Within r2SCAN meta-GGA, BiNiO2F [Cc] is found to have a magnetic moment per atom of 0.00 μ_B/atom.